Simulation summary

crystal; space group; method; result
CuInZrSeS2; No. 63; r²SCAN; ε(0) 67.1
Zn2Ni11O13; Immm; r2SCAN+U and HSE06; "optical dielectric constant 4.98; ionic contribution to the dielectric constant 7.97; optical index n 2.23; double refraction 0.009; below-gap reflectance 0.145; electronic dipole polarizability 32.7 Å³ per formula unit"